DFT results

| Crystal | Symmetry | Functional | Energy of formation [eV per atom] |
|---|---|---|---|
| ThFe2Ge2 | I4/mmm | r2SCAN meta-GGA | -0.42 |
| orthorhombic La₃CuSi₂ | Pnma, no. 62 | r2SCAN+rVV10 | -0.64 |
| triclinic Ca₃CuNi₄(SO₄)₈ | P-1, no. 2 | r2SCAN+U | -1.83 |
| tetragonal CsAuSe₂ | P4/mbm, no. 127 | r2SCAN meta-GGA | -0.73 |
| Cu8Ti15SbO40 | P1 | HSE06 hybrid DFT | -2.43 |
| Sc11Ga20WO48 | P1 | r2SCAN meta-GGA | -2.60 |
| hexagonal RbSnIO₆ | P6₃22, no. 182 | HSE06 hybrid DFT | -1.01 |
| monoclinic Li₅SbO₅ | C2/m, no. 12 | r2SCAN meta-GGA | -2.04 |
| cubic NiZnSb | F-43m, no. 216 | GGA-PBEsol | -0.24 |
| rhombohedral Sc₃TiO₆ | R-3, no. 148 | r2SCAN+rVV10 | -3.71 |
| orthorhombic Sr₂IrO₄ | Pbam, no. 55 | r2SCAN meta-GGA | -2.12 |
| MnFeGa2 | Pmmm | r2SCAN meta-GGA | -0.17 |
| CaCd15Zn8Se16S8 | P1 | HSEsol | -0.84 |
| Rh2SnAs | Pmn21 | r2SCAN meta-GGA | -0.53 |
| cubic In₇AlP₈ | F-43m, no. 216 | HSE06 hybrid DFT | -0.38 |
| monoclinic InRuO₄ | P2₁/c, no. 14 | r2SCAN+rVV10 | -1.42 |